DFT results

With PBEsol+D3(BJ), we obtain for a two-dimensional crystal of SiSSe (P3m1) (N = 2 layers) a hole effective mass (harmonic mean over directions) of 0.384 m_0.